Sb_4 adsorbed on pristine rutile TiO2(110), most stable isomer not lying flat on the surface; r2SCAN+rVV10 (remark: depends on the slab's thickness); shortest Sb-Sb distance within the cluster 2.80 Å; shortest distance to a surface Ti atom 3.36 Å; net Bader charge on the cluster 0.18 e; net Hirshfeld spin moment on the cluster 0.0 μB; adhesion energy against the free cluster frozen in this shape (positive if bound) 0.85 eV
Sb3/Al(111), most stable flat-lying geometry; r2SCAN+rVV10; shortest Sb-Sb distance within the cluster 3.11 Å; shortest distance to a surface Al atom 2.69 Å; net Hirshfeld spin moment on the cluster 0.0 μB; adhesion energy against the free cluster frozen in this shape (positive if bound) 6.89 eV